Calculated properties

| Compound | Symmetry | System | Functional | Result |
|---|---|---|---|---|
| GeSi3(11-20) surface | R3m | 7.8 Å layer with hydrogen surface passivation | SevenNet-l3i5 (machine-learned potential) | excess energy per unit surface area vs. the bulk and free H2 molecules 0.214 J/m^2 |
| Ta5Nb(100) surface | P2/m | film thickness 8.5 Å | PBE | density of states at the Fermi level 1.328 states/eV per atom |